DFT results

| Crystal | Symmetry | Theory | Result |
|---|---|---|---|
| CSi5N8 | I-4 | PET-OMat-S+D3(BJ) (machine-learned potential) | shear modulus (Hill average) 176.9 GPa; Young's modulus (Hill average) 436.5 GPa; elastic constant C11 424.7 GPa; elastic constant C12 232.2 GPa; elastic constant C13 177.7 GPa; elastic constant C33 439.3 GPa |
| ordered Mg0.25Hg0.25Zn0.5Te | Cm | PET-OMat-S (machine-learned potential) | shear modulus (Hill average) 16.57 GPa; Young's modulus (Hill average) 43.31 GPa; Poisson's ratio (Hill average) 0.307; longitudinal speed of sound in a polycrystal 3.280 km/s; transverse speed of sound in a polycrystal 1.732 km/s; elastic Debye temperature 180.6 K |
| Cu2BaSe2 | I4/mmm | GGA-PBEsol | shear modulus (Hill average) 24.49 GPa; Young's modulus (Hill average) 65.31 GPa; elastic constant C11 121.9 GPa; elastic constant C12 26.44 GPa; elastic constant C13 47.30 GPa |
| IrNiGeSi | Pm | MACE-MPA-0 (machine-learned potential) | shear modulus (Hill average) 72.51 GPa; Young's modulus (Hill average) 190.5 GPa |